formula  system  functional  remark  isotropic ¹³⁹La hyperfine coupling a [MHz]  axial ¹³⁹La hyperfine coupling b (A∥ = a + 2b) [MHz]
A-La2O3  pair made of a N atom occupying an O lattice site and a Si atom occupying a La lattice site, charge +1, spin 1/2, on the O site with 6 La at a mean 2.73 Å, about Cs symmetry, nucleus: La with 6 O at 2.39 to 2.73 Å and 1 N at 2.41 Å, 2.41 Å from the atom with the most spin  HSE06 hybrid DFT  this charge is never the stable one; the isotropic part lacks core polarization  282  63.6